* cadmium cyanamide (space group R-3m): PBEsol (remark: doubtful) lattice thermal conductivity κ<sub>⊥</sub> (normal to c) at 300 K 5.590 W/m-K, κ<sub>L</sub>,c(300 K) 7.764 W/m-K
* ZnCdS2 (space group P-4m2): r2SCAN lattice thermal conductivity κ<sub>⊥</sub> (normal to c) at 300 K 14.92 W/m-K, κ<sub>L</sub>,c(300 K) 13.24 W/m-K, κ<sub>l</sub>,avg (300 K, no isotope scattering) 15.35 W/m-K